Computed values

InGaZnO4 with an amorphous structure, O atom (bonded to 2 In and 2 Zn; 3.26 Å from the defect) at an O vacancy holding one H (charge -1; as H on metal; the missing O was bonded to 3 In and 1 Zn; nearest metals Zn at 1.5 Å, Zn at 1.7 Å, Zn at 1.8 Å, Zn at 2.4 Å and Zn at 3.2 Å) by LAK on r2SCAN geometries (remark: such values missed their lab check; a learned potential made the glass; metals trap two of the electrons, and in HSE06 such forms are almost never as stable as charge +1; includes a lasting rearrangement of the glass) → oxygen-17 quadrupolar coupling C_Q -2.84 MHz